Calculated properties

## La2Rh3AuGe4 in P-4m2
DFT-r2SCAN results
imaginary dielectric function ε2 (interband only) at 0.5 eV: 82
imaginary dielectric function ε2 (interband only) at 0.75 eV: 58
imaginary dielectric function ε2 (interband only) at 1 eV: 33
imaginary dielectric function ε2 (interband only) at 1.25 eV: 24
imaginary dielectric function ε2 (interband only) at 1.5 eV: 14
imaginary dielectric function ε2 (interband only) at 2 eV: 11